DFT results

bare Cu(111), C atom (in C2H6Si; bonded to 3 H and Si; one of 2 alike) of the adsorbed product of the step SiMe3* → SiMe2* + Me* (earlier: SiMe3(NMe2) dissociates at its bond to NMe2), coverage 1.14 per nm²; r2SCAN on r2SCAN+rVV10 geometries (remark: the product may have lower forms); Bader charge of C (ground state) -0.72 e; Bader charge of C (with the core hole, counting its charge) -1.35 e; adsorbate's gain of Bader electrons with the core hole (which overstates the charge transfer) 0.81
Al on Zr's site in a stack of monoclinic ZrO2(010) between TiN(001) electrodes with 5.5 more O per nm², 8.4 Å from the electrode's outer plane at interface 1, in the monoclinic ZrO2, at a site bonded to 7 O, 9.2×10¹³ per cm²; HSE06 (remark: one site in one model); charge state at the electrode's Fermi level -1 e; number of Bader electrons that the electrode gains from the defect -0.39; length of the Al atom's shortest bond, to O 1.88 Å; Bader charge of the Al atom 2.59 e
monoclinic HfO₂, V_{O}-La_{Hf} complex, on the O site with 3 Hf neighbours at a mean 2.08 Å, net spin 0 μB at charge -1 and 1 μB at charge -2; r2SCAN + one-dimensional multiphonon theory with HSE06 coupling (remark: one charge would lose its carrier to a band; such values missed their lab check badly, and real capture can be far faster); direct multiphonon capture cross-section at 300 K (electron capture at charge -1) 5.8e-20 cm²
gaseous Ir(CO)(py), name: carbonyl(pyridine)iridium; ωB97M-V//ωB97X-D3(BJ) (remark: not checked against measurements); adiabatic ionization energy 6.94 eV
diamond cubic Si (Fd-3m), interstitial Os, charge -1, spin 1/2, about D2d symmetry, nucleus: Si with 4 Si at 2.35 to 2.36 Å, 5.95 Å from the atom with the most spin, mean of 4 alike; r2SCAN on HSE06 geometries (remark: the isotropic part lacks core polarization); isotropic ²⁹Si hyperfine coupling a 3.10 MHz; axial ²⁹Si hyperfine coupling b (A∥ = a + 2b) -0.23 MHz
subsurface interstitial O under the Nb(110) surface, 1.6 O atoms/nm², most stable site 2.15 to 4.3 Å deep; rev-vdW-DF2; vibrational frequency of O in the fixed host (lowest of three modes) 352 cm⁻¹; vibrational frequency of O in the fixed host (middle of three modes) 368 cm⁻¹; vibrational frequency of O in the fixed host (highest of three modes) 639 cm⁻¹
gaseous tris(diethylamido)aluminium (Al(NEt2)3), Al atom (bonded to 3 N), isolated molecule; RPBE ΔSCF on r2SCAN+rVV10 geometries (remark: its lab check passed, but lacked some of these elements); core-level Al 2p3/2 binding-energy shift (relative to Al bonded to 3 Cl in gaseous AlCl3) -3.99 eV
methylated amorphous SiO2 (a model of SiOCH), with 2.8 Si-CH3 and 1.4 OH per nm², carrying the product of O-H* + Ru(tmm)(CO)3 → O-Ru(CO)3(tmm·H)*, H2 adsorbed, 1.45 nm² cell; r2SCAN+rVV10 (remark: one patch of a glass that a learned potential made; the precursor's own reaction is doubtful; the slab may have a lower form); change in the cell's dipole moment on adsorption (positive if its positive end points outward) -0.02 e Å; zero-point correction to the adsorption energy 0.05 eV; harmonic entropy of adsorption (250 °C, 1 bar) -69 J/(mol K)